First-principles data

At the r2SCAN level, P in place of Cu at a Σ5 symmetric tilt grain boundary in FCC Cu (boundary plane (210), tilt axis [001]) (one P atom per 0.14 nm² of GB area, tension normal to the GB at 0 K, lateral lattice parameters fixed, 30-site bicrystal, minimum width 3.6 Å, GB spacing 12 Å) shows a mean lateral stress at maximum σ_n, tensile stresses positive of 7.8 GPa and a shear stress τ on the boundary plane at maximum σ_n of 0.0 GPa.